Simulation summary

At the hybrid DFT (HSE06) level, Nb substitutional at the In site of freestanding single-layer InSe (remark: such sites, shapes and spins missed their lab check) shows a M$_{tot}$ (spin only, q = +2) of 0.0 Bohr magnetons, a Nb–Se bond length to the nearest neighbor (q = +2) of 2.37 Å, a Bader charge of the Nb atom in charge state +2 of 1.47 e, a M$_{tot}$ (spin only, q = +1) of 1 Bohr magnetons, a Nb–Se bond length to the nearest neighbor (q = +1) of 2.41 Å and a Bader charge of the Nb atom in charge state +1 of 1.40 e.